According to ωB97X-D3(BJ), gaseous Zn(OMe)2 (name: dimethoxozinc) has an E<sub>ZPE</sub> of 2.261 eV.
According to ωB97X-D3(BJ), gaseous Sr(OH) (name: hydroxostrontium) has an E<sub>ZPE</sub> of 0.328 eV.
According to ωB97X-D3(BJ), gaseous TiF4(NH3) (name: amminetetrafluorotitanium) has an E<sub>ZPE</sub> of 1.315 eV.
At the ωB97X-D3(BJ) level, gaseous WF5(NEtMe)⁻ (doublet, anion of: (ethylmethylamido)pentafluorotungsten) shows an E<sub>ZPE</sub> of 3.306 eV.